Computed values

According to r2SCAN+rVV10, rhombohedral Bi2MnSe4 has a conduction-band effective mass of 0.19 m_e.